We ran PBE+D3(BJ) on a nanosheet of alpha-V2O5 (thickness 1 layer) and found that its cleaving energy is 0.41 J m-2.